{"compound": "tetragonal Sc2TiRuAl2", "space_group": "I4mm, #107", "method": "DFT (r2SCAN)", "N(E) within ~0.4 eV of EF [states/eV per atom]": 0.463, "max. Γ phonon freq. (computed cell) [1/cm]": 360.9, "enthalpy of mixing ΔH_mix from the P4/mmm end members Sc3RuAl2 and Ti3RuAl2 [meV per atom]": 10.92}
{"compound": "monoclinic K4Pb2Bi3Sb", "space_group": "Cm, #8", "method": "vdW-DF2", "N(E) within ~0.4 eV of EF [states/eV per atom]": 0.796, "enthalpy of mixing ΔH_mix from the Ibam end members K2PbSb2 and K2PbBi2 [meV per atom]": 0.279}
{"compound": "CuAu-I-type MnNi", "method": "PBEsol+SOC", "N(E) within ~0.4 eV of EF [states/eV per atom]": 1.003, "maximum local spin moment [μ_B]": 3.166, "max. abs. orbital moment on a single atom [μ_B]": 0.018}
{"compound": "rhombohedral Ta2CoNi3", "space_group": "R-3m, #166", "method": "DFT (r2SCAN)", "N(E) within ~0.4 eV of EF [states/eV per atom]": 1.119, "max. Γ phonon freq. (computed cell) [1/cm]": 404.6}
{"compound": "tetragonal ordered W0.5Mo0.5Si1.75Ge0.25", "space_group": "I4mm, #107", "method": "hybrid DFT (HSE06)", "N(E) within ~0.4 eV of EF [states/eV per atom]": 0.066}
{"compound": "monoclinic InTaSe4", "space_group": "P2/c, #13", "system": "-1% [100] uniaxial strain", "method": "DFT (r2SCAN)", "N(E) within ~0.4 eV of EF [states/eV per atom]": 0.135, "total energy per atom referenced to zero strain [meV per atom]": 0.483, "uniaxial stress σ (positive in tension) [GPa]": -0.567}
{"compound": "tetragonal Mg2Ni3PdAl2", "space_group": "I4mm, #107", "method": "LAK", "N(E) within ~0.4 eV of EF [states/eV per atom]": 0.458}
{"compound": "tetragonal Ba10CaLa", "space_group": "I4/mmm, #139", "system": "+2% isotropic strain within the (100) plane", "method": "r2SCAN+SOC", "N(E) within ~0.4 eV of EF [states/eV per atom]": 1.500, "total energy per atom referenced to zero strain [meV per atom]": 3.275, "avg. in-plane stress (+ = tension) [GPa]": 0.403}